Calculated properties

crystal  case  theory  remark  result
the reaction Hf(HN(CH3)2)(N(CH3)2)3(NH2)* → Hf(N(CH3)2)3(NH2)* + HN(CH3)2* on Hf/N-terminated HfN(100)  -  rev-vdW-DF2  this method missed its lab check  activation barrier from the adsorbed reactant 0.74 eV
decomposition of surface-bound CF3C(O)CO to surface-bound CC(CF3)O and oxygen adatom on Ir(100)  -  r2SCAN+rVV10//rev-vdW-DF2  the same calculation in rev-vdW-DF2 missed its lab check  activation barrier from the adsorbed reactant 0.96 eV
surface reaction SiH3CH3* → SiH2CH3* + H* over NiSi(111) (Ni/Si termination) at an iPr-dad coverage of 0.6 per nm²  1.54 nm² cell, iPr-dad: 1,4-diisopropyl-1,4-diazabutadiene  r2SCAN+rVV10//rev-vdW-DF2  the same calculation in rev-vdW-DF2 missed its lab check on clean surfaces' barriers; an adsorbed state may be short-lived; the saddle is mainly another motion than the bond's breaking  activation barrier from the adsorbed reactant 0.16 eV
MeCpH* → MeCp* + H* on Rh(100)  MeCpH: 1-methylcyclopentadiene  optB88-vdW//rev-vdW-DF2  the same calculation in rev-vdW-DF2 missed its lab check  activation barrier from the adsorbed reactant 0.24 eV; energy of the transition state relative to the gas-phase reactant -2.31 eV